1. La3Pt8Ni in R-3m, Y substituting for La (20-fold site), 1 in 12: SOGGA (remark: doubtful: it includes the strain energy of another functional's geometry) energy of substitution 0.42 eV
2. In7Sn3 in P6_3mc, Pb at the In position (Pb(In)) (6-fold site), 1 in every 28 substituted: BEEF-vdW (remark: doubtful: it includes the strain energy of another functional's geometry) energy of substitution 0.08 eV
3. Tl4PbTe3 in I4/mcm, Cl at the Te position (Cl(Te)) (8-fold site), 1 in every 12 substituted: PBEsol (remark: doubtful) energy of substitution -0.65 eV
4. Sr2PbSnO6 in P2_1/c, Bi at the Pb position (Bi(Pb)), 1 in every 4 substituted: HSE06 (remark: doubtful: it includes the strain energy of another functional's geometry) energy of substitution 0.18 eV
5. thortveitite-type Sc2Si2O7, Cr at the Si position (Cr(Si)), 1 in every 8 substituted: HSE06 energy of substitution 3.50 eV
6. TaNb4Si3 in C2/c, Ge at the Si position (Ge(Si)) (next to 8 Nb and 2 Si), 1 in every 12 substituted: PET-MAD-S 1.6 (machine-learned potential) energy of substitution 0.60 eV
7. BaRh2P2 in I4/mmm, Ir at the Rh position (Ir(Rh)), 1 in every 10 substituted: r2SCAN energy of substitution 0.24 eV
8. In4NP2As in P1, Fe at the In position (Fe(In)) (site 3 of 4), 1 in every 16 substituted: HSE06 (remark: doubtful: it includes the strain energy of another functional's geometry) energy of substitution 0.97 eV
9. A15 V3As, Ti at the vanadium position (Ti(V)), 1 in every 24 substituted: PET-OMat-S (machine-learned potential) energy of substitution 0.00 eV
10. TaWGe in P31m, Hf at the Ta position (Hf(Ta)), 1 in every 9 substituted: r2SCAN+SOC energy of substitution -0.65 eV
11. GaAl3B4N8 in Cm, O at the N position (O(N)) (site 3 of 8), 1 in every 16 substituted: SevenNet-l3i5 (machine-learned potential) (remark: doubtful: the cells may differ in a second way, such as a distortion that only some of them made, so their differences needn't come from the stated change) energy of substitution -1.91 eV
12. orthorhombic MgGeN2 in Pna21, Cd substituting for Ge, 1 in 8: PET-OMat-S (machine-learned potential) energy of substitution 5.10 eV
13. Ru3PtGa4 in R-3m, Si at the Ga position (Si(Ga)) (14-fold site), 1 in every 16 substituted: PBEsol energy of substitution -0.71 eV
14. SrRhPdP2 in I-4m2, Zn at the Pd position (Zn(Pd)), 1 in every 5 substituted: r2SCAN energy of substitution 0.76 eV
15. MnIn2GeO6 in R3, Sb at the Mn position (Sb(Mn)), 1 in every 4 substituted: r2SCAN+rVV10 energy of substitution 4.34 eV
16. Cd7S2Se3Te2 in Cm, Bi at the Te position (Bi(Te)) (site 1 of 2), 1 in every 6 substituted: HSE06 (remark: doubtful: it includes the strain energy of another functional's geometry) energy of substitution 2.14 eV
17. La2Cu4AlSn3 in C222, Zn at the Sn position (Zn(Sn)) (4-fold site), 1 in every 9 substituted: r2SCAN+SOC energy of substitution 0.55 eV
18. A15 Ta3Au, Ag at the Ta position (Ag(Ta)), 1 in every 24 substituted: r2SCAN energy of substitution 0.85 eV
19. TaPd2 in Immm, Bi substituting for Ta, 1 in 9: optB88-vdW (remark: doubtful: it includes the strain energy of another functional's geometry) energy of substitution 2.54 eV
20. AgCuAl3 in P-3m1, In at the Ag position (In(Ag)), 1 in every 8 substituted: r2SCAN energy of substitution 1.68 eV
21. BaCu2SnSe4 in Ama2, Ga at the Sn position (Ga(Sn)), 1 in every 4 substituted: r2SCAN energy of substitution -0.44 eV
22. HfAuIn in P-6m2, Ag substituting for Au, 1 in 12: OFR2 (remark: doubtful: it includes the strain energy of another functional's geometry) energy of substitution 0.62 eV
23. La2Pt3NiSi4 in C222, As at the Si position (As(Si)) (site 2 of 3), 1 in every 12 substituted: PET-OMAD-S (machine-learned potential) energy of substitution 0.56 eV
24. In2GaAl3Sb6 in P1, Pb substituting for Al (site 1 of 2), 1 in 9: BEEF-vdW (remark: doubtful: it includes the strain energy of another functional's geometry) energy of substitution 0.94 eV
25. V2IrCoGe2 in Pm, Ni at the Ir position (Ni(Ir)) (site 3 of 4), 1 in every 8 substituted: vdW-DF2 (remark: doubtful: it includes the strain energy of another functional's geometry) energy of substitution 0.83 eV
26. SrMg6Ge2 in P4/mmm, As substituting for Ge, 1 in 8: HSE06 energy of substitution -0.76 eV
27. Fe6Si in R-3m, Ru at the Fe position (Ru(Fe)) (next to 8 Fe), 1 in every 24 substituted: PBEsol energy of substitution 0.77 eV
28. Rh2O3(II)-type Al2O3, Au at the Al position (Au(Al)), 1 in every 16 substituted: mBEEF (remark: doubtful: it includes the strain energy of another functional's geometry) energy of substitution 10.38 eV
29. W3MoS5Te3 in P3m1, Sb at the Te position (Sb(Te)) (site 1 of 3), 1 in every 9 substituted: rVV10 energy of substitution 0.66 eV
30. Ga7N2P3As2 in P1, S at the N position (S(N)) (site 2 of 2), 1 in every 4 substituted: SevenNet-0 (machine-learned potential) energy of substitution -1.41 eV
31. Rb2TiF5 in P4/mmm, Sn at the Ti position (Sn(Ti)), 1 in every 4 substituted: PET-OMat-S (machine-learned potential) energy of substitution 3.39 eV
32. SiO2 in Cc, Sb at the Si position (Sb(Si)) (site 2 of 2), 1 in every 12 substituted: N12 (remark: doubtful: it includes the strain energy of another functional's geometry) energy of substitution 6.47 eV